Calculations on Sr2Pd4SnSb3 in #115 with r2SCAN-L yield a mean density of states in a window of roughly ±0.4 eV centred on EF of 0.485 states/eV per atom.
Calculations on a (101)-oriented surface of AuAg2S2 in #139 (t_film = 10.8 Å) with r²SCAN yield a ⟨dNN⟩ of 2.396 Å, a height difference between the highest and lowest nuclei in the film of 9.088 Å and a shortest interatomic distance d_min of 2.284 Å.